First-principles data

gas-phase reaction ZrCpCl3 → ZrCpCl2 + Cl / a collision-limit estimate on ωB97M-V//PBE0-D3(BJ) (remark: not checked against measurements) / log₁₀ of the upper-bound high-pressure-limit rate coefficient in s⁻¹ at 200 °C: -32.4 / log₁₀ of the upper-bound high-pressure-limit rate coefficient in s⁻¹ at 300 °C: -23.7 / log₁₀ of the upper-bound high-pressure-limit rate coefficient in s⁻¹ at 400 °C: -17.5
gas-phase reaction SnCl2(OH)2 → SnCl2(OH) + OH / a collision-limit estimate on PBE0-D3(BJ) (remark: not checked against measurements) / log₁₀ of the upper-bound high-pressure-limit rate coefficient in s⁻¹ at 200 °C: -19.7 / log₁₀ of the upper-bound high-pressure-limit rate coefficient in s⁻¹ at 300 °C: -13.1 / log₁₀ of the upper-bound high-pressure-limit rate coefficient in s⁻¹ at 400 °C: -8.5
gas-phase reaction SiF3I → SiF2I + F / a collision-limit estimate on ωB97M(2)//PBE0-D3(BJ) (remark: not checked against measurements) / log₁₀ of the upper-bound high-pressure-limit rate coefficient in s⁻¹ at 200 °C: -53.8 / log₁₀ of the upper-bound high-pressure-limit rate coefficient in s⁻¹ at 300 °C: -41.2 / log₁₀ of the upper-bound high-pressure-limit rate coefficient in s⁻¹ at 400 °C: -32.4
the gas-phase reaction RhCp(C2H4)(CO) → RhCp(C2H4) + CO / a collision-limit estimate on CCSD(T)//PBE0-D3(BJ) (remark: not checked against measurements) / log₁₀ of the upper-bound high-pressure-limit rate coefficient in s⁻¹ at 200 °C: -4.7 / log₁₀ of the upper-bound high-pressure-limit rate coefficient in s⁻¹ at 300 °C: -0.7 / log₁₀ of the upper-bound high-pressure-limit rate coefficient in s⁻¹ at 400 °C: 2.0
gas-phase reaction Mo(O)Et4 → Mo(O)Et3 + Et / a collision-limit estimate on ωB97M(2)//PBE0-D3(BJ) (remark: not checked against measurements) / log₁₀ of the upper-bound high-pressure-limit rate coefficient in s⁻¹ at 200 °C: 4.9 / log₁₀ of the upper-bound high-pressure-limit rate coefficient in s⁻¹ at 300 °C: 7.7 / log₁₀ of the upper-bound high-pressure-limit rate coefficient in s⁻¹ at 400 °C: 9.7
the gas-phase reaction PH2(OiPr) → PH2 + OiPr / a collision-limit estimate on PBE0-D3(BJ) (remark: not checked against measurements) / log₁₀ of the upper-bound high-pressure-limit rate coefficient in s⁻¹ at 200 °C: -16.4 / log₁₀ of the upper-bound high-pressure-limit rate coefficient in s⁻¹ at 300 °C: -10.3 / log₁₀ of the upper-bound high-pressure-limit rate coefficient in s⁻¹ at 400 °C: -6.0
gas-phase reaction TaF4(OEt) → TaF3(OEt) + F / a collision-limit estimate on CCSD(T)//PBE0-D3(BJ) (remark: not checked against measurements) / log₁₀ of the upper-bound high-pressure-limit rate coefficient in s⁻¹ at 200 °C: -47.9 / log₁₀ of the upper-bound high-pressure-limit rate coefficient in s⁻¹ at 300 °C: -36.5 / log₁₀ of the upper-bound high-pressure-limit rate coefficient in s⁻¹ at 400 °C: -28.5
gas-phase reaction Ag(mmp) → Ag + mmp, mmp: 1-methoxy-2-methyl-2-propoxo / a collision-limit estimate on ωB97M-V//PBE0-D3(BJ) (remark: not checked against measurements) / log₁₀ of the upper-bound high-pressure-limit rate coefficient in s⁻¹ at 200 °C: -7.2 / log₁₀ of the upper-bound high-pressure-limit rate coefficient in s⁻¹ at 300 °C: -3.0 / log₁₀ of the upper-bound high-pressure-limit rate coefficient in s⁻¹ at 400 °C: -0.1